Calculations on one impact of a neutral 25 eV Ar atom on α-quartz SiO₂(0001) (9.7 geminal silanols per nm²) with 9.7 OH per nm² replaced by Cl (normal incidence, b(Cl) = 1.93 Å and b(O) = 0.54 Å, with Cl 0.7 Å above and O 1.4 Å below the top, Ts = 0 K, taken at maximum projectile force) with r²SCAN molecular dynamics (remark: one trajectory, not a mean) yield a force felt by the impacting particle of 23.4 eV/Å, a projectile–O nearest-neighbor distance of 1.68 Å and a signed depth of the projectile from the uppermost host atom (positive downward) of 0.00 Å.